First-principles data

According to MS1, a Pb_{Ru} center in CsCl-type RuAl (1 out of 16) has a D(E) averaged from about 0.4 eV below to about 0.4 eV above E_F of 0.588 states/eV per atom. According to WC, Li2Cd2Ti [P4/m, tetragonal] has a D(E) averaged from about 0.4 eV below to about 0.4 eV above E_F of 0.673 states/eV per atom, a spin polarization P close to the Fermi level of 35.32 % and a maximum site-projected spin moment of 1.940 Bohr magnetons. According to DFT (r2SCAN), Fe5Co3 [R-3m, rhombohedral] has a D(E) averaged from about 0.4 eV below to about 0.4 eV above E_F of 0.319 states/eV per atom, a spin polarization P close to the Fermi level of -15.11 % and a maximum site-projected spin moment of 2.993 Bohr magnetons. At the DFT (r2SCAN) level, a V_{C}[0] center (next to 4 Nb and 2 Ta) in TiNb2TaC4 [P4/mmm, tetragonal] (32 atoms per supercell) shows a D(E) averaged from about 0.4 eV below to about 0.4 eV above E_F of 0.316 states/eV per atom. At the DFT (r2SCAN) level, Ti3SnO [Cmcm, orthorhombic] shows a D(E) averaged from about 0.4 eV below to about 0.4 eV above E_F of 0.746 states/eV per atom. According to DFT (r2SCAN), a Na_{In} center in NaCl-type InTe (1 out of 16) has a D(E) averaged from about 0.4 eV below to about 0.4 eV above E_F of 0.408 states/eV per atom. According to DFT (r2SCAN), AgPtAu2Al4 [P21, monoclinic] has a D(E) averaged from about 0.4 eV below to about 0.4 eV above E_F of 0.168 states/eV per atom. At the mBEEF level, a C_{N} center (site 1 of 2) in Zr2Ti3RuN6 [C2/m, monoclinic] (x_C = 4.17%) (remark: doubtful: the cells may differ in a second way, such as a distortion that only some of them made, so their differences needn't come from the stated change) shows a D(E) averaged from about 0.4 eV below to about 0.4 eV above E_F of 0.470 states/eV per atom.